Computed values

At the rev-vdW-DF2 level, a neutral phosphorus vacancy (VP) in monoclinic CaPPt3 [Pm, #6] (30-atom cell) shows a N(E) within ~0.4 eV of EF of 0.347 states/eV per atom. At the TASK level, 211 MAX phase AlCNb2 shows a N(E) within ~0.4 eV of EF of 0.315 states/eV per atom. According to r2SCAN meta-GGA, orthorhombic AuHfNi2Zr [Cmmm, #65] has a N(E) within ~0.4 eV of EF of 0.614 states/eV per atom and a ΔE_mix vs. P4/mbm Hf2Ni2Au and P4/mbm Zr2Ni2Au of 1.984 meV atom⁻¹. At the vdW-DF2 level, a hafnium-for-scandium substitution (HfSc) (next to 7 Ga) in orthorhombic Ga3PdSc4 [Pmm2, #25] (1 in 16) shows a N(E) within ~0.4 eV of EF of 0.838 states/eV per atom. At the r2SCAN meta-GGA level, an aluminum-for-indium substitution (AlIn) in cubic BaInO3 [Pm-3m, #221] (1 in 7) shows a N(E) within ~0.4 eV of EF of 0.862 states/eV per atom. According to r2SCAN meta-GGA, orthorhombic Ca2Ga4InPt3 [C222, #21] has a N(E) within ~0.4 eV of EF of 0.426 states/eV per atom. At the rMS-RPBEl level, hexagonal Si2Y shows a N(E) within ~0.4 eV of EF of 0.514 states/eV per atom. According to r²SCAN+D3(BJ), a neutral germanium interstitial (Ge_i) in orthorhombic Ca3Ge3Pd [Cmcm, #63] (28-atom cell) has a N(E) within ~0.4 eV of EF of 0.333 states/eV per atom.